{"formula": "L11 CuNi", "case": "(11-20) surface plane, film 8.7 angstroms in thickness", "xc": "DFT (PBEsol)", "surface energy per unit area [J m⁻²]": 2.39}
{"formula": "ordered Sn0.25Si0.75C", "sg": "P3m1, No. 156", "case": "(11-20) surface plane, film 4.8 angstroms in thickness", "xc": "DFT (PBEsol)", "surface energy per unit area [J m⁻²]": 2.45}